NbSi2 (Cmcm) by DFT-LDA => density of electronic states g(E) within roughly 0.2 eV on either side of the Fermi level 0.413 states/eV per atom
Rb2AuInBr4 (P2/m) by r2SCAN meta-GGA => ρ 4.253 g/cm3, average nearest-neighbor distance ⟨d_NN⟩ 2.887 Å, a 7.592 Å, b 5.118 Å, c-axis lattice parameter 8.307 Å, cell angle beta (conventional cell) 104.0 degrees
SrCuIn2Ge (I4mm) by HSE06 hybrid DFT => density of electronic states g(E) within roughly 0.2 eV on either side of the Fermi level 0.194 states/eV per atom
WCuAl (P4/nmm) by AM05 => density of electronic states g(E) within roughly 0.4 eV on either side of the Fermi level 0.417 states/eV per atom
Ba2CaWO6 (C2/m), uniaxially strained by -2% along [001] by DFT (PBEsol) => energy difference ΔE with respect to the unstrained lattice 3.005 meV per atom, tension-positive uniaxial stress -3.287 GPa
LaGaSe2 (R-3m) by PET-OMat-S (machine-learned potential) => Hill shear modulus 20.88 GPa, modulus of elasticity (Hill average) 51.84 GPa, C11 62.42 GPa, C12 19.37 GPa, C13 21.60 GPa, C33 51.15 GPa
ZrSeTe (P63mc) by r2SCAN meta-GGA => computed band gap E_g 0.00 eV
Pt2CuLi (Fm-3m) by HSEsol => min. optical phonon freq. at Γ (imag. as negative) 126.8 1/cm
SrCaAuAs (F-43m) by HSE06 hybrid DFT => bulk modulus B 48 GPa
NbAl7 (P2/m) by DFT-LDA (remark: doubtful) => density of electronic states g(E) within roughly 0.2 eV on either side of the Fermi level 0.493 states/eV per atom
InAl4N5 (R3m) by DFT (PBEsol) (remark: doubtful: the k-mesh, or the interpolation on it, may be too coarse) => c-axis phonon thermal conductivity κ_ph at T = 300 K 23.48 W/m·K
AgZn2InO4 (I-42m) by r2SCAN meta-GGA => V/N 13.8 Å3/atom
CdHg2S2Se (R3m) by DFT (PBEsol) (remark: without LO-TO splitting) => highest Γ-point phonon frequency 280 1/cm
Ag2Cu3Zn (P4/mmm) by v2-sregTM => computed band gap E_g 0.00 eV
Ga4AlP2Bi2Sb (Cm) by PET-MAD-S 1.6 (machine-learned potential) => aggregate shear-wave velocity V_S 2.421 km/s, Debye temperature from elastic constants 269.3 K
L12 ZrRh3 (Pm-3m) by PBEsol+DMFT => largest paramagnetic-state d-shell local moment at long times 0.082 μ_B, instantaneous d-shell moment (maximum over sites) 1.250 μ_B, quasiparticle mass renormalisation 1.119
SrSc2O4 (Fd-3m) by DFT (PBEsol) => min. optical phonon freq. at Γ (imag. as negative) 150.2 1/cm, direction-averaged lattice contribution to the thermal conductivity at 300 K 7.455 W/m·K, directionally averaged lattice thermal conductivity at 300 K without isotope scattering 7.466 W/m·K
RbHI2 (C2/c) by rVV10 => hole effective mass (harmonic mean over directions) 0.752 mₑ, Hill shear modulus 3.12 GPa, modulus of elasticity (Hill average) 8.48 GPa, ν (Hill average) 0.358, v_L (polycrystal) 2.000 km/s
Cu3Au-type MnNi3, uniaxially strained by +2% along [001] by DFT-LDA => min. optical phonon freq. at Γ (imag. as negative) 213.8 1/cm
Ni2SnPbO6 (R3) by r2SCAN+rVV10 => ΔE_f -1.34 eV atom⁻¹
Cs2KCuF6 double perovskite, (111)-plane biaxial strain: -2.4% by DFT (PBEsol) (remark: without LO-TO splitting) => highest Γ-point phonon frequency 482 1/cm
Cd4Zn3S6Se (R3m), +1% biaxial strain in the (0001) plane by r2SCAN meta-GGA => energy difference ΔE with respect to the unstrained lattice 1.555 meV per atom, mean in-plane stress (negative in compression) 1.058 GPa
Au2Ga2SSe3 (C2) by DFT (PBEsol) => a 12.21 Å, b 5.842 Å, c-axis lattice parameter 5.775 Å, ρ 7.303 g/cm3, average nearest-neighbor distance ⟨d_NN⟩ 2.387 Å, cell angle beta (conventional cell) 117.6 degrees
Be2HgZn3O6 (P3m1) by MS2 (remark: doubtful: it includes the strain energy of another functional's geometry) => ΔE_f -1.57 eV atom⁻¹